DFT results

Formula	Theory	Remark	Result
W₀.₂₅Mo₀.₇₅S₂/WSSe bilayer	r²SCAN+rVV10 with HSE06 band edges	this method failed a lab check: barrier for holes	VBO (WSSe − W0.25Mo0.75S2) 0.886 eV
MgPSe₃/BiOBr bilayer	r²SCAN+rVV10 with HSE06 band edges	this method failed a lab check: barrier for holes	VBO (BiOBr − MgPSe₃) -1.362 eV
In2Se3-oct/GeS bilayer	r²SCAN+rVV10 with HSE06 band edges	unreliable, as it has next to no gap; this method failed a lab check: barrier for holes	VBO (GeS − In₂Se₃-oct) 1.143 eV
WSeS/ZrSe₃ bilayer	r²SCAN+rVV10 with HSE06 band edges	this method failed a lab check: barrier for holes	VBO (ZrSe₃ − WSeS) 0.103 eV
GeSe/PtSe₂ bilayer	r²SCAN+rVV10 with HSE06 band edges	this method failed a lab check: barrier for holes	VBO (PtSe₂ − GeSe) -0.701 eV
PtTeSe/W₀.₇₅Mo₀.₂₅S₂ bilayer	r²SCAN+rVV10 with HSE06 band edges	this method failed a lab check: barrier for holes	VBO (W0.75Mo0.25S2 − PtTeSe) -0.331 eV
ZrSSe/MoSSe bilayer	r²SCAN+rVV10 with HSE06 band edges	this method failed a lab check: barrier for holes	VBO (MoSSe − ZrSSe) 0.692 eV
GeH/MoSi₂N₄ bilayer	r²SCAN+rVV10 with HSE06 band edges	this method failed a lab check: barrier for holes	VBO (MoSi₂N₄ − GeH) -0.839 eV
InSe on HfNI	r²SCAN+rVV10 with HSE06 band edges	this method failed a lab check: barrier for holes	VBO (HfNI − InSe) 1.202 eV
GaSe/GaGeTe bilayer	r²SCAN+rVV10 with HSE06 band edges	this method failed a lab check: barrier for holes	VBO (GaGeTe − GaSe) 1.050 eV
W₀.₂₅Mo₀.₇₅Te₂/WS₂ bilayer	r²SCAN+rVV10 with HSE06 band edges	this method failed a lab check: barrier for holes	VBO (WS2 − W0.25Mo0.75Te2) -0.845 eV
W₀.₂₅Mo₀.₇₅Se₂/HfSe₂ bilayer	r²SCAN+rVV10 with HSE06 band edges	this method failed a lab check: barrier for holes	VBO (HfSe2 − W0.25Mo0.75Se2) -0.318 eV